Task: estimate the HISS result for V_O + N near the interface of amorphous HfO2 on single-layer WS2 (distance from interface 1 into the amorphous HfO2: 1.1 Å) (remark: one site in one model; the defect moves or rebonds away from this site; the same calculation in HSE06 missed its lab check).
Answer: ε(+3/+1) − E_VBM (monolayer WS2) 0.38 eV